Simulation summary

rev-vdW-DF2 gives adsorbed CCO on Pt(111) a shortest C–Pt bond length between adsorbate and surface of 2.03 Å, a C-C bond length of the adsorbed species of 1.35 Å and a carbon–oxygen bond length in the adsorbate of 1.16 Å.